When Pd$_5$AuSn$_2$ (Amm2, orthorhombic) (at a pressure of 8 GPa) is calculated with optB88-vdW, the volume is 16.3 Å³/atom.
When In2AlPAs2 (P3m1) is calculated with MACE-MPA-0 (machine-learned potential), the volume is 26.4 Å³/atom.
We ran r²SCAN on Sn3SeTe2 (P-3m1) (-2.25% biaxial strain in the (0001) plane) and found that its volume is 29.8 Å³/atom.
When CoAg$_2$Cu (Pmm2, orthorhombic) (-1.5% isotropic strain within the (001) plane) is calculated with PBEsol, the volume is 13.8 Å³/atom.
When GeHgSTe (P4/mmm) is calculated with PBEsol, the volume is 23.6 Å³/atom.
We ran PBEsol on HfTiN2 (P-3m1) and found that its volume is 10.4 Å³/atom.
When TiW (Pm$\bar{3}$m, cubic) is calculated with PET-OMAD-S (machine-learned potential), the volume is 15.5 Å³/atom.
When Sr$_2$HfMnO$_6$ (I4/m, tetragonal) is calculated with PET-OMat-S (machine-learned potential), the volume is 12.6 Å³/atom.